* MgCdTe2 (Pmc21), interstitial Te, in the growth that favours it most: r²SCAN+rVV10 with HSE06 band edges (remark: further charges may be stable) formation energy with the Fermi level at midgap 1.55 eV
* Zr3Al3C5 (P6_3/mmc, hexagonal), dilute Cu impurity: r²SCAN (remark: it replaces Al; with a chemical potential of -0.5 eV for the replaced atom) solution enthalpy referenced to the pure solute element 1.38 eV